crystal & space group & functional & result \\
\hline
Cu$_{2}$ZrSn$_{2}$S$_{5}$ (copper zirconium tin sulfide) & No. 12 & r2SCAN meta-GGA & main component V$_{zz}$ of the EFG tensor at Cu 1.15 ×10²¹ V/m²; asymmetry parameter of the electric field gradient at Cu 0.80; size of the Cu NMR quadrupolar coupling C$_{Q}$ 6.11 MHz; highest zero-field quadrupole resonance frequency of the Cu nuclei 3.36 MHz; main component V$_{zz}$ of the EFG tensor at Zr 5.82 ×10²¹ V/m²; asymmetry parameter of the electric field gradient at Zr 0.29 \\
PaPuMoO6 & P-31c & r2SCAN+U & main component V$_{zz}$ of the EFG tensor at Mo 0.42 ×10²¹ V/m²; asymmetry parameter of the electric field gradient at Mo 0.00; size of the Mo NMR quadrupolar coupling C$_{Q}$ 0.225 MHz; highest zero-field quadrupole resonance frequency of the Mo nuclei 0.067 MHz; main component V$_{zz}$ of the EFG tensor at O 3.59 ×10²¹ V/m²; asymmetry parameter of the electric field gradient at O 0.64 \\
Sr$_{2}$OIF & Cmme & r2SCAN+rVV10 & main component V$_{zz}$ of the EFG tensor at F -0.70 ×10²¹ V/m²; asymmetry parameter of the electric field gradient at F 0.42 \\
intermetallic YCuZn$_{3}$ & No. 63 & r2SCAN meta-GGA & main component V$_{zz}$ of the EFG tensor at Y 4.86 ×10²¹ V/m²; asymmetry parameter of the electric field gradient at Y 0.02; main component V$_{zz}$ of the EFG tensor at Cu -1.12 ×10²¹ V/m²; asymmetry parameter of the electric field gradient at Cu 0.56; size of the Cu NMR quadrupolar coupling C$_{Q}$ 5.98 MHz; highest zero-field quadrupole resonance frequency of the Cu nuclei 3.14 MHz \\
intermetallic YGa$_{2}$Al & No. 123 & r2SCAN meta-GGA & main component V$_{zz}$ of the EFG tensor at Al 2.23 ×10²¹ V/m²; asymmetry parameter of the electric field gradient at Al 0.00; size of the Al NMR quadrupolar coupling C$_{Q}$ 7.91 MHz; highest zero-field quadrupole resonance frequency of the Al nuclei 2.37 MHz \\
Sr$_{4}$BiO$_{6}$ (strontium bismuth oxide) & No. 167 & r2SCAN meta-GGA & main component V$_{zz}$ of the EFG tensor at Bi -5.97 ×10²¹ V/m²; asymmetry parameter of the electric field gradient at Bi 0.00; size of the Bi NMR quadrupolar coupling C$_{Q}$ 60.9 MHz; highest zero-field quadrupole resonance frequency of the Bi nuclei 10.2 MHz; main component V$_{zz}$ of the EFG tensor at O 5.56 ×10²¹ V/m²; asymmetry parameter of the electric field gradient at O 0.28 \\
Ca3Pd3Cu & Cmcm & r2SCAN meta-GGA & main component V$_{zz}$ of the EFG tensor at Cu 4.96 ×10²¹ V/m²; asymmetry parameter of the electric field gradient at Cu 0.63; size of the Cu NMR quadrupolar coupling C$_{Q}$ 26.4 MHz; highest zero-field quadrupole resonance frequency of the Cu nuclei 14.0 MHz \\
Co$_{5}$ZnGe$_{3}$ (cobalt zinc germanide) & No. 193 & r2SCAN meta-GGA & main component V$_{zz}$ of the EFG tensor at Zn -1.48 ×10²¹ V/m²; asymmetry parameter of the electric field gradient at Zn 0.00; size of the Zn NMR quadrupolar coupling C$_{Q}$ 4.36 MHz; highest zero-field quadrupole resonance frequency of the Zn nuclei 1.31 MHz; main component V$_{zz}$ of the EFG tensor at Ge 5.83 ×10²¹ V/m²; asymmetry parameter of the electric field gradient at Ge 0.11 \\
B$_{2}$MgO$_{6}$Sr$_{2}$ & No. 12 & r2SCAN meta-GGA & main component V$_{zz}$ of the EFG tensor at Sr 5.80 ×10²¹ V/m²; asymmetry parameter of the electric field gradient at Sr 0.03; size of the Sr NMR quadrupolar coupling C$_{Q}$ 42.7 MHz; highest zero-field quadrupole resonance frequency of the Sr nuclei 7.12 MHz; main component V$_{zz}$ of the EFG tensor at Mg 0.96 ×10²¹ V/m²; asymmetry parameter of the electric field gradient at Mg 0.68 \\
Rb$_{2}$Cr$_{2}$TiSe$_{6}$ (rubidium chromium titanium selenide) & No. 12 & r2SCAN+rVV10 & main component V$_{zz}$ of the EFG tensor at Rb -7.42 ×10²¹ V/m²; asymmetry parameter of the electric field gradient at Rb 0.04; size of the Rb NMR quadrupolar coupling C$_{Q}$ 23.9 MHz; highest zero-field quadrupole resonance frequency of the Rb nuclei 12.0 MHz; main component V$_{zz}$ of the EFG tensor at Cr -0.29 ×10²¹ V/m²; asymmetry parameter of the electric field gradient at Cr 0.00 \\
B$_{2}$CRh$_{2}$Th & No. 139 & r2SCAN meta-GGA & main component V$_{zz}$ of the EFG tensor at B -1.30 ×10²¹ V/m²; asymmetry parameter of the electric field gradient at B 0.00; size of the B NMR quadrupolar coupling C$_{Q}$ 1.27 MHz; highest zero-field quadrupole resonance frequency of the B nuclei 0.636 MHz; main component V$_{zz}$ of the EFG tensor at C -1.79 ×10²¹ V/m²; asymmetry parameter of the electric field gradient at C 0.00 \\
AuCl$_{2}$CsI$_{2}$ & No. 14 & r2SCAN+rVV10 & main component V$_{zz}$ of the EFG tensor at Cs -5.55 ×10²¹ V/m²; asymmetry parameter of the electric field gradient at Cs 0.64; size of the Cs NMR quadrupolar coupling C$_{Q}$ 0.461 MHz; highest zero-field quadrupole resonance frequency of the Cs nuclei 0.094 MHz; main component V$_{zz}$ of the EFG tensor at I 86.1 ×10²¹ V/m²; asymmetry parameter of the electric field gradient at I 0.13 \\
HfSnS$_{4}$ (hafnium tin sulfide) & No. 12 & r2SCAN+rVV10 & main component V$_{zz}$ of the EFG tensor at Hf 9.03 ×10²¹ V/m²; asymmetry parameter of the electric field gradient at Hf 0.23; size of the Hf NMR quadrupolar coupling C$_{Q}$ 735 MHz; highest zero-field quadrupole resonance frequency of the Hf nuclei 157 MHz; main component V$_{zz}$ of the EFG tensor at Sn 4.75 ×10²¹ V/m²; asymmetry parameter of the electric field gradient at Sn 0.10 \\
RbBaInBr6 & P-31c & r2SCAN+rVV10 & main component V$_{zz}$ of the EFG tensor at Rb 0.96 ×10²¹ V/m²; asymmetry parameter of the electric field gradient at Rb 0.00; size of the Rb NMR quadrupolar coupling C$_{Q}$ 3.10 MHz; highest zero-field quadrupole resonance frequency of the Rb nuclei 1.55 MHz; main component V$_{zz}$ of the EFG tensor at Ba 6.40 ×10²¹ V/m²; asymmetry parameter of the electric field gradient at Ba 0.00 \\
Rb$_{2}$TlNpBr$_{6}$ (rubidium thallium neptunium bromide) & No. 14 & r2SCAN+U & main component V$_{zz}$ of the EFG tensor at Rb -1.77 ×10²¹ V/m²; asymmetry parameter of the electric field gradient at Rb 0.79; size of the Rb NMR quadrupolar coupling C$_{Q}$ 5.70 MHz; highest zero-field quadrupole resonance frequency of the Rb nuclei 3.13 MHz; main component V$_{zz}$ of the EFG tensor at Tl -2.62 ×10²¹ V/m²; asymmetry parameter of the electric field gradient at Tl 0.84 \\
In$_{2}$Sn$_{2}$Se$_{5}$ (indium tin selenide) & No. 12 & r2SCAN+rVV10 & main component V$_{zz}$ of the EFG tensor at In 12.7 ×10²¹ V/m²; asymmetry parameter of the electric field gradient at In 0.69; size of the In NMR quadrupolar coupling C$_{Q}$ 238 MHz; highest zero-field quadrupole resonance frequency of the In nuclei 38.1 MHz; main component V$_{zz}$ of the EFG tensor at Sn -7.57 ×10²¹ V/m²; asymmetry parameter of the electric field gradient at Sn 0.22 \\
AgHg$_{2}$GaF$_{8}$ (silver mercury gallium fluoride) & No. 12 & r2SCAN meta-GGA & main component V$_{zz}$ of the EFG tensor at Ag 10.7 ×10²¹ V/m²; asymmetry parameter of the electric field gradient at Ag 0.79; main component V$_{zz}$ of the EFG tensor at Ga 4.02 ×10²¹ V/m²; asymmetry parameter of the electric field gradient at Ga 0.40; size of the Ga NMR quadrupolar coupling C$_{Q}$ 16.6 MHz; highest zero-field quadrupole resonance frequency of the Ga nuclei 8.53 MHz \\
Ba3Ni2Sn7 & Cmmm & r2SCAN meta-GGA & main component V$_{zz}$ of the EFG tensor at Ni -2.37 ×10²¹ V/m²; asymmetry parameter of the electric field gradient at Ni 0.45; size of the Ni NMR quadrupolar coupling C$_{Q}$ 9.27 MHz; highest zero-field quadrupole resonance frequency of the Ni nuclei 4.79 MHz \\
BrCuS$_{3}$ & No. 53 & r2SCAN meta-GGA & main component V$_{zz}$ of the EFG tensor at Cu -2.25 ×10²¹ V/m²; asymmetry parameter of the electric field gradient at Cu 0.37; size of the Cu NMR quadrupolar coupling C$_{Q}$ 11.9 MHz; highest zero-field quadrupole resonance frequency of the Cu nuclei 6.11 MHz; main component V$_{zz}$ of the EFG tensor at Br 22.3 ×10²¹ V/m²; asymmetry parameter of the electric field gradient at Br 0.14 \\
Y$_{2}$Mn$_{12}$GaGe$_{11}$ (yttrium manganese gallium germanide) & No. 183 & r2SCAN meta-GGA & main component V$_{zz}$ of the EFG tensor at Ga -3.16 ×10²¹ V/m²; asymmetry parameter of the electric field gradient at Ga 0.00; size of the Ga NMR quadrupolar coupling C$_{Q}$ 13.1 MHz; highest zero-field quadrupole resonance frequency of the Ga nuclei 6.54 MHz \\
Cs2Rb3TlF6 & C2/m & r2SCAN meta-GGA & main component V$_{zz}$ of the EFG tensor at Cs 2.26 ×10²¹ V/m²; asymmetry parameter of the electric field gradient at Cs 0.90; size of the Cs NMR quadrupolar coupling C$_{Q}$ 0.187 MHz; highest zero-field quadrupole resonance frequency of the Cs nuclei 0.037 MHz; main component V$_{zz}$ of the EFG tensor at Tl 2.43 ×10²¹ V/m²; asymmetry parameter of the electric field gradient at Tl 0.90 \\
intermetallic La$_{2}$GaSn$_{2}$ & No. 12 & r2SCAN meta-GGA & main component V$_{zz}$ of the EFG tensor at Ga -2.27 ×10²¹ V/m²; asymmetry parameter of the electric field gradient at Ga 0.18; size of the Ga NMR quadrupolar coupling C$_{Q}$ 9.37 MHz; highest zero-field quadrupole resonance frequency of the Ga nuclei 4.71 MHz \\
Zr3Ir2Zn3 & P-62m & r2SCAN meta-GGA & main component V$_{zz}$ of the EFG tensor at Zr 10.3 ×10²¹ V/m²; asymmetry parameter of the electric field gradient at Zr 0.20; size of the Zr NMR quadrupolar coupling C$_{Q}$ 43.9 MHz; highest zero-field quadrupole resonance frequency of the Zr nuclei 13.1 MHz; main component V$_{zz}$ of the EFG tensor at Zn -3.97 ×10²¹ V/m²; asymmetry parameter of the electric field gradient at Zn 0.97 \\
Br$_{2}$CsF$_{7}$ & No. 14 & r2SCAN meta-GGA & main component V$_{zz}$ of the EFG tensor at Cs 2.37 ×10²¹ V/m²; asymmetry parameter of the electric field gradient at Cs 0.63; size of the Cs NMR quadrupolar coupling C$_{Q}$ 0.196 MHz; highest zero-field quadrupole resonance frequency of the Cs nuclei 0.040 MHz \\